When rhombohedral potassium metaniobate is calculated with SCAN, the me* is 0.94 m₀. When rubidium sodium copper sulfide (RbNa2CuS2) in I4/mmm is calculated with PBEsol, the me* is 0.37 m₀.